Within DFT (r2SCAN), Ca4PTe2Cl (I4/mmm, tetragonal) is found to have a lowest zone-center optical phonon frequency (negative if imaginary) of 55.66 cm-1, a mean electronic dielectric constant ε∞ of 5.378, a mean long-wavelength refractive index of 2.319 and a double refraction (ne − no) of -0.007.

Within BEEF-vdW, PbSnSeS (Pmm2) (+3% biaxial strain in the (100) plane) is found to have an energy difference ΔE with respect to the unstrained lattice of 9.593 meV per atom and an average of the two in-plane principal stresses (tension taken as positive) of 1.654 GPa.

Within HSE06+BSE, pyrochlore Lu2Ti2O7 (Fd-3m) (at 1.5 GPa) is found to have a n at 589 nm including e–h interaction of 2.428.

FeIr7 (Fm-3m, cubic) was studied in BEEF-vdW (remark: not the ground state), where its lowest zone-center optical phonon frequency (negative if imaginary) equals 83.77 cm-1.

Pb3HgSn2Te6 (Amm2) was studied in DFT (LDA), where its electronic density of states near the Fermi level (within about 0.4 eV) equals 0.308 states/eV per atom.

Within hybrid DFT (HSE06), Ba2In6BiSb (Amm2, orthorhombic) is found to have a volume per atom of 32.7 Å³ per atom.

Within r²SCAN+D3(BJ), Ag2HgSnSe4 (I-42m, tetragonal) is found to have a heat of formation of -0.27 eV atom⁻¹.

Within r²SCAN+SOC, Ag2IrCuAl2 (F222, orthorhombic) (remark: doubtful: this method may have relaxed the cell to another structure than the given one) is found to have an electronic density of states near the Fermi level (within about 0.2 eV) of 0.131 states/eV per atom.

Within r²SCAN+SOC, Sr2ThLi2S5 (C2/m, monoclinic) is found to have a heat of formation of -2.15 eV atom⁻¹.

Si2CSn (Fmm2, orthorhombic) (biaxial ε∥ = +1.5%, (010) plane) was studied in DFT (r2SCAN), where its longest Sn–neighbour distance in the first coordination sphere equals 2.251 angstrom and its out-of-plane strain normal to (010) equals -0.818 %.

Nb2VRh (P4/mmm) (+1.5% biaxial strain in the (001) plane) was studied in hybrid DFT (HSE06), where its electronic density of states near the Fermi level (within about 0.2 eV) equals 0.590 states/eV per atom, its mean magnitude of the group velocity on the Fermi surface equals 3.783 10⁵ m/s, its energy difference ΔE with respect to the unstrained lattice equals 8.167 meV per atom and its average of the two in-plane principal stresses (tension taken as positive) equals 5.650 GPa.

La2Zr2O5Te2 (I4/mmm, tetragonal) (at a pressure of 6 GPa) was studied in DFT (LDA), where its calculated direct gap Eg,dir equals 0.496 eV.

Within hybrid DFT (HSE06), SrGeF6 (R-3, rhombohedral) is found to have an incompressibility of 6 GPa.

RbKZn2As2 (P-3m1) (on the lattice of RbKZn2P2) was studied in DFT-PBEsol, where its calculated E_gap equals 0.52 eV.

MgPb2S2Se (Immm, orthorhombic) was studied in mTASK, where its conduction-band effective mass equals 0.29 m₀.

Within DFT (r2SCAN), Ta5Cu (Cmmm, orthorhombic) is found to have a λ of 1.062 and an electron mean free path at 300 K of 2.145 nm.

Within PBEsol+SOC, CaLaGa4 (Imm2) is found to have an electronic density of states near the Fermi level (within about 0.2 eV) of 0.509 states/eV per atom.

Within DFT-PBEsol, MgHfGeO5 (Cmc21) is found to have a conduction-band effective mass of 0.49 m₀.

Within MACE-MPA-0 (machine-learned potential), Sr2PdSe (R-3m, rhombohedral) is found to have a shear modulus (VRH average) of 19.29 GPa, a polycrystalline Young's modulus (Hill) of 48.60 GPa, an elastic stiffness c11 of 58.55 GPa, an elastic stiffness c12 of 18.19 GPa, an elastic stiffness c13 of 23.66 GPa and an elastic stiffness c33 of 55.46 GPa.

MgO (P3m1, trigonal) (strained +3.6% in shear between [1-100] and [11-20]) was studied in revPBE0, where its calculated direct gap Eg,dir equals 6.031 eV. As measured, unstrained MgO (rock salt, Fm-3m) has a band gap of 7.7 eV.

ordered AuAlSe0.5S1.5 (Cm, monoclinic) was studied in DD-PBE0, where its calculated E_gap equals 3.25 eV.

Within PET-OMat-S (machine-learned potential), Nb10SnPb (C2/m) is found to have a volume per atom of 19.0 Å³ per atom.

Within DFT (LDA), W2Zr2S7Se (P3m1) (on the lattice of W2Mo2S7Se) is found to have a calculated E_gap of 0.00 eV.

InGa2Al3As6 (P3m1, trigonal) was studied in DFT (r2SCAN) (remark: without LO-TO splitting), where its highest optical phonon frequency at Γ equals 381 cm-1.